First-principles data

We ran r2SCAN+rVV10 on YZrBi (space group I4/mmm) and found that its crystal elongation from the Wulff construction is 1, its equilibrium crystal shape (ECS) flatness is 1.201, its area fraction of the dominant facet family in the Wulff shape is 49 %, its area-weighted mean surface energy from the Wulff construction is 1.17 J/m^2, its formation energy of a 5 nm nanoparticle is -0.457 eV/atom and its equilibrium morphology sphericity is 0.92.

When K4CaF6 (space group R-3c) is calculated with r²SCAN, the bulk modulus B is 32 GPa.

When Ba4P2O (space group Cmce) is calculated with HSE, the calculated direct band gap is 1.59 eV.

Experimentally, Zn3(PO4)2 (C2/c) has a density of 3.83 g/cm³ (monoclinic). When α-zinc orthophosphate is calculated with HSE, the calculated direct band gap is 5.52 eV, the D_calc is 3.69 g/cm³ and the energy relative to competing phases is -41 meV/atom.

When Lu6In5BO18 (space group Cm) is calculated with r2SCANh, the formation energy is -2.83 eV/atom.

When NiCd (space group Fd-3m) is calculated with r²SCAN, the shear modulus of elasticity is 42 GPa and the Young's modulus is 112 GPa.

We ran r²SCAN on CaCu2O4 (space group I41/a) and found that its formation energy is -1.50 eV/atom.

When carbon in an interstitial position in Zr3Ge (space group P42/n) is calculated with r²SCAN, the E_b of one added C atom is 0.69 eV, the ΔV on adding one C atom is 4.3 Å³ and the change in total cell magnetisation on addition of one carbon atom is 0.36 μB.

When In24VSi11S36 (space group P1) is calculated with r2SCAN+rVV10, the D_calc is 3.92 g/cm³, the energy relative to competing phases is 107 meV/atom and the atomisation energy per atom is 3.80 eV/atom.

When the (010) surface of GdNiGa2 (space group Cmcm) is calculated with r²SCAN, the workfunction is 2.79 eV.

When BaIrO5 (space group P-1) is calculated with a learned potential, on slabs that it relaxed and DFT didn't, the area-weighted surface energy of the Wulff shape (MLIP-relaxed slabs, no DFT relaxation) is 0.40 J/m^2, the area fraction of the dominant facet family in the Wulff shape (MLIP-relaxed slabs, no DFT relaxation) is 23 %, the equilibrium morphology flatness from MLFF-optimised slabs without DFT re-optimisation is 1.304, the Wulff shape elongation (MLIP-relaxed slabs, no DFT relaxation) is 1.18 and the Wulff shape sphericity (MLIP-relaxed slabs, no DFT relaxation) is 0.90.

We ran r²SCAN on MoTe7S8O32 (space group P1) (spin-paired calculation) and found that its volume is 15.8 Å^3/atom.

When NaCl-type scandium monoxide is calculated with r2SCAN+rVV10, the D_calc is 4.65 g/cm³, the atomisation energy per atom is 6.72 eV/atom and the total density of states (TDOS) at E_F is 0.446 per eV per atom.

We ran HSE on barium hexatitanate (space group P-1) and found that its calculated direct band gap is 4.34 eV.

We ran r2SCAN+rVV10 on CsIr2In9 (space group P6/mmm) and found that its volume is 24.9 Å^3/atom.

We ran the study of adsorption in BEEF-vdW (on RPBE's structures) on HfIrCu(130) surface (space group Cmcm) and found that its BEEF-vdW ensemble uncertainty in the H adsorption energy is 0.09 eV.